According to PBEsol, wurtzite-type Al0.67Sc0.33N containing Ge at 12.5% of cation sites and charge-balancing cation vacancies at 4.17% of cation sites (stress-free, one quasi-random Al24Sc16Ge6N48 cell) has a static dielectric constant perpendicular to c at fixed strain of 10.53 and a low-frequency dielectric constant for E ∥ c, clamped cell of 14.11.
At the LAK on r2SCAN geometries level, an O atom (bonded to 3 In and 1 Ga; 3.84 Å from the defect) at interstitial H (charge -1; as H on metal; nearest metals Ga at 1.6 Å, In at 2.5 Å, In at 2.7 Å, Ga at 3.2 Å and Ga at 3.3 Å) in amorphous In-Ga-Zn oxide (In:Ga:Zn = 3:2:1) (remark: such values missed their lab check; a learned potential made the glass; usually not the lowest form at this charge; includes a lasting rearrangement of the glass) shows an oxygen-17 quadrupolar coupling C_Q of -2.26 MHz.
At the HISS level, interstitial W in wurtzite GaN (P63mc) (net spin 1 μB at charge +3 and 2 μB at charge +2, in a metastable form at charge +2) (remark: from an extrapolated curve; such barriers missed their lab check, and real ones can be far lower) shows an E_b,n (classical, CC diagram, q = +3 before capture) of 0.62 eV and a height of the crossing point above the initial-state minimum in the configuration coordinate diagram, hole capture at q = +2 of 1.03 eV.
According to HSE06, the N(O)–F(i) center in monoclinic hafnium oxide (charge -1, spin 1/2, on the O site with 3 Hf at a mean 2.08 Å, about C1 symmetry, nucleus: Hf with 7 O at 2.04 to 2.25 Å, 4.37 Å from the atom with the most spin) (remark: this charge is never the stable one; the isotropic part lacks core polarization) has a ¹⁷⁷Hf HFC principal value A_ii (lowest in magnitude) of 6.54 MHz, an intermediate-magnitude principal value of the ¹⁷⁷Hf hyperfine tensor of 6.59 MHz and a largest-magnitude principal value of the ¹⁷⁷Hf hyperfine tensor of 9.76 MHz.
At the r2SCAN ΔSCF on r2SCAN+rVV10 geometries level, an Al atom (bonded to 3 C, and to O of the surface) of intact adsorbed AlEt3 on non-crystalline SiO2 carrying 4.1 Si-CH3 terminations per nm² of surface (coverage 0.69 per nm²) (remark: not checked against measurements; one small patch, and a learned potential made the glass; at best metastable, as a reacted form is lower) shows a ΔBE(Al 2p3/2) relative to Al bound to 3 C in TEAl vapor of -1.93 eV, an initial-state part of the Al 2p3/2 shift (relative to Al bonded to 3 C in gaseous AlEt3) of -1.12 eV and a final-state (screening) part of the Al 2p3/2 shift (relative to Al bonded to 3 C in gaseous AlEt3) of -0.81 eV.
At the PBE0-D3(BJ)//ωB97X-D3(BJ) level, the gas-phase dissociative electron attachment e⁻ + SbH2(iPr) → SbH(iPr) + H⁻ (remark: not checked against measurements) shows a thermochemical threshold E_th(0 K) of 2.13 eV.
According to RPBE//r2SCAN+rVV10, the ligand transfer F* + NbCl5 → Cl* + NbFCl4, which hands Cl to the added Al atom (originally bonded to 5 F) on α-AlF3(01-12) + 1 AlF3 (1.92 nm² cell) (remark: not checked against measurements) has a binding energy of the reactant on the surface before reaction (negative if bound) of -0.23 eV, an energy change of reaction, separated reactants to products after desorption of 0.04 eV, a reaction energy before product desorption, relative to the separated reactants of -0.20 eV and a reaction energy of the product desorption step of 0.24 eV.
At the rev-vdW-DF2 level, SiHN(CH3)2 adsorbed on the Si-terminated (112) surface of tetragonal MoSi2 (remark: the surface itself rearranges) shows a shortest N–Si bond length between adsorbate and surface of 1.88 Å, a minimum Si-Si bond length between adsorbate and surface of 2.51 Å, a shortest Si–Mo bond length between adsorbate and surface of 2.65 Å, a C–N bond distance in the adsorbate of 1.48 Å, a N–Si bond distance in the adsorbate of 2.03 Å and a Si–H bond distance in the adsorbate of 1.50 Å.
According to B2GP-PLYP-D3(BJ)//ωB97X-D3(BJ), neutral loss of CO on electron ionization of gaseous RuI2(CO)3 (products: RuI2(CO)2⁺ + CO + 2 e⁻) (remark: not checked against measurements) has a thermochemical threshold E_th(0 K) of 9.67 eV.
At the optB88-vdW//r2SCAN+rVV10 level, the reaction Mo(CO)6 → Mo(CO)6* (between the inhibitors) at a full inhibitor layer of bis(dimethylamino)dimethylsilane (bound by SiMe2(NMe2)2 → SiC4H12N* + C2H6N*; 1.3 per nm²) on clean tungsten (110) surface (1.48 nm² cell) (remark: not checked against measurements; the inhibitors move aside, over an unknown barrier) shows a reaction energy with the products still adsorbed, referenced to the separated reactants of -2.39 eV.
According to TASK, H interstitial near the amorphous HfO2/amorphous SiO2 interface (5.5 Å into the amorphous HfO2 from interface 2, bonded to 1 O at charge +2, bonded to 3 Hf at charge -1) (remark: one site in one model; a metastable level in HSE06; the glass itself may hold the carrier; the H stays a proton, with its electrons on the stack's own atoms; the same calculation in HSE06 missed its lab check) has a (+1/0) charge transition level above the VBM of amorphous HfO2 of 5.00 eV.
At the r2SCAN+rVV10 level, aluminum–cerium co-doped tetragonal HfO2 (P42/nmc), on 12.5% and 6.25% of cation sites respectively, with 3.12% of O sites vacant as compensation (stress-free, one quasi-random Hf26Al4Ce2O62 cell) (remark: this method missed its lab check; the tetragonal cell is distorted, and is tetragonal only on average) shows an orientationally averaged static dielectric constant, clamped cell of 26.7, a smallest principal static relative permittivity, strain-clamped of 20.1, a second-largest principal static permittivity at constant strain of 26.3 and a largest principal static dielectric constant at fixed strain of 33.7.
According to CCSD(T)//ωB97X-D3(BJ), the gas-phase dissociative electron attachment e⁻ + CH2tBu → CH3C(CH)(CH3)2 + H⁻ (parent molecule: neopentyl radical) (remark: not checked against measurements; a ground state's spin is unsure) has a thermochemical threshold E_th(0 K) of 3.88 eV.
At the rev-vdW-DF2 level, the reaction RhCp(CO)2* → Rh(CO)2* + (Cp)* on Rh(111) precovered with 1.3 (Cp) per nm² (1.57 nm² cell) (remark: this method missed its lab check on clean surfaces' barriers; it may split as it lands; DFT didn't follow the whole path) shows an energy barrier for the surface reaction from the adsorbed initial state of 0.54 eV.
According to transition-state theory on rev-vdW-DF2//r2SCAN+rVV10, the reaction Hf(NMe2)4 → C8H23HfN4* + H* (by C-H scission; Hf(NMe2)4 = tetrakis(dimethylamido)hafnium) at a full inhibitor layer of bis(dimethylamino)dimethylsilane (bound by SiMe2(NMe2)2 → SiC6H17N2* + ½ H2; 2.0 per nm²), less one molecule per cell, on bare Mo(110) (1.54 nm² cell, gas at 10 Pa) (remark: not checked against measurements; an unconfirmed saddle; the inhibitors move aside, over an unknown barrier; with estimated vibrations) has an Arrhenius activation energy for reaction from the adsorbed state (250 °C) of 0.59 eV, a common logarithm of the forward reaction rate coefficient (per second, from the adsorbed state) at 250 °C of 7.4, a log10 of the back-reaction rate constant in s⁻¹ at 250 °C of 1.7 and a log10 of the reactive sticking probability at 250 °C of -4.7.
According to PBEsol ΔSCF on r2SCAN geometries, a Ti atom (bonded to 4 N at 2.07 to 2.13 Å and 1 O at 2.19 Å; bonded to the added N; in the electrode's outer plane that the polarization points away from) at N on O's site (1.4 Å outside the electrode's outer plane that the polarization points away from) in a stack of orthorhombic Hf0.5Zr0.5O2 slab between the (111) surfaces of two TiN electrodes (remark: atoms' shifts narrowly missed their lab check; one small model of the interface; the stack's own moments are left out) has a Ti 2p chemical shift relative to the same atom in the absence of the defect of -0.02 eV, a Ti 2p chemical shift due to initial-state effects, relative to the same atom in the defect-free system of -0.08 eV and a contribution of final-state screening to the titanium 2p XPS shift compared with the same atom without the defect of 0.06 eV.